Calculated properties

HSE06 predicts that KPmTe4 [P4/nbm] (remark: 4f levels left out) has a computed band gap of 0.75 eV.
r²SCAN gives Zn₂Au₃Sr₃ [Cmcm] a computed band gap of 0.00 eV.